Simulation summary

At the vdW-DF-C09 level, Sr₄Pt₂Pd (R3̄m) shows an energy of formation of -0.67 eV/atom.
According to r2SCAN, Na₃MoO₃F₃ (R3) has an energy of formation of -2.67 eV/atom.
At the r2SCAN level, RbBe₂F₅ (C2) shows an energy of formation of -3.44 eV/atom.
At the PBEsol level, BaAu3Tl3 (Pmmn) shows an energy of formation of -0.32 eV/atom.
According to PET-OMAD-S (machine-learned potential), La2AlSi (Amm2) has an energy of formation of -0.57 eV/atom.
At the SevenNet-0 (machine-learned potential) level, LaY₂Ga₆ (R3̄m) shows an energy of formation of -0.68 eV/atom.
According to MACE-MPA-0 (machine-learned potential), Mg4Au3Bi (R-3m) has an energy of formation of -0.45 eV/atom.
According to PBEsol, IrRhGa₈Al₂ (I422) has an energy of formation of -0.36 eV/atom.
At the r2SCAN+SOC level, ScRhAs (P-62m) (remark: doubtful: it includes the strain energy of another functional's geometry) shows an energy of formation of -1.23 eV/atom.
Experiment gives Ni2Si (δ, orthorhombic, Pnma) a formation enthalpy of -33.6 kcal/mol. According to r2SCAN, Ni₂Si (P4/nmm) has an energy of formation of -0.47 eV/atom.
According to r2SCAN, Zr₂Sn (I4/mmm) has an energy of formation of -0.47 eV/atom.
At the r2SCAN level, Pt₅Ni₄ (I4/mmm) shows an energy of formation of -0.09 eV/atom.
According to PET-OMAD-S (machine-learned potential), Ca₆HfSe₂S₆ (Fm3̄m) has an energy of formation of -2.04 eV/atom.
At the PBEsol level, Zr2RuOsFe2Sn2 (P-42m) shows an energy of formation of -0.34 eV/atom.
As measured, AgGaSe2 (I-42d) has a formation enthalpy of -239.4 kJ/mol (298 K, EMF). At the MACE-MPA-0 (machine-learned potential) level, chalcopyrite AgGaSe2 (I-42d) shows an energy of formation of -0.47 eV/atom.
At the PET-OMat-S (machine-learned potential) level, YIrSi (Pnma) shows an energy of formation of -1.08 eV/atom.
At the HSE06 level, Hf₃Co₂Si₃ (Cmcm) shows an energy of formation of -0.74 eV/atom.
At the r2SCAN level, Cs₅HBr₄ (I4/mmm) shows an energy of formation of -1.73 eV/atom.
According to PET-OMat-S (machine-learned potential), Ba₃CaSr₄Cd₈ (R3m) (remark: doubtful: it relaxed to a cell whose proportions differ from the given one's by over 8%) has an energy of formation of -0.21 eV/atom.
At the LDA level, Sr₃InAlSi₂ (Imm2) (remark: doubtful: it includes the strain energy of another functional's geometry) shows an energy of formation of -0.50 eV/atom.
At the PET-MAD-S 1.6 (machine-learned potential) level, Al4P2BiAs (I-4) shows an energy of formation of -0.46 eV/atom.
At the PBEsol level, Ti₆Si₂C (P6̄2m) shows an energy of formation of -0.71 eV/atom.
At the PBEsol level, BaHfAs2 (R-3m) shows an energy of formation of -1.08 eV/atom.
At the rev-vdW-DF2 level, GaAlS₂Se (Cmc2₁) shows an energy of formation of -0.82 eV/atom.
According to PET-OMAD-S (machine-learned potential), Pt₇Ag₅ (P2/m) has an energy of formation of 0.04 eV/atom.
According to LDA, LaAsP (P21/c) (remark: doubtful: it includes the strain energy of another functional's geometry) has an energy of formation of -1.06 eV/atom.
At the PET-OMat-S (machine-learned potential) level, Nb₄Co₂Ag (Cmmm) shows an energy of formation of 0.09 eV/atom.
According to LDA, MgHg₂Zn₃Te₆ (Cm) has an energy of formation of -0.37 eV/atom.
At the HSE06 level, Zr4Pd3PtSnGeSi2 (Cm) shows an energy of formation of -1.00 eV/atom.
At the PBEsol level, In₃AlGaP₅ (C222₁) (remark: doubtful: it relaxed to a cell whose proportions differ from the given one's by over 8%) shows an energy of formation of -0.30 eV/atom.
At the HSE06 level, La6In2Al (P-62m) (remark: doubtful: it includes the strain energy of another functional's geometry) shows an energy of formation of -0.40 eV/atom.
At the SevenNet-0 (machine-learned potential) level, LuS₂ (P2₁/c) shows an energy of formation of -1.64 eV/atom.